Calculations on a Mn substitutional on Sc (Mn_Sc) in xenotime-type scandium arsenate with r²SCAN with HSE06 band edges (remark: further charges may be stable) yield a (+1/0) level relative to the valence band maximum of 1.43 eV, a (+1/0) level's depth below the conduction band minimum of 4.57 eV, a (0/-1) level relative to the valence band maximum of 2.56 eV, a (0/-1) level's depth below the conduction band minimum of 3.44 eV, a (-1/-4) level relative to the valence band maximum of 5.50 eV and a (-1/-4) level's depth below the conduction band minimum of 0.50 eV.
Calculations on a neutral Se vacancy in chalcopyrite AgInSe2 (I-42d) (Se-rich) with r²SCAN+rVV10 yield an energy of formation of 2.08 eV.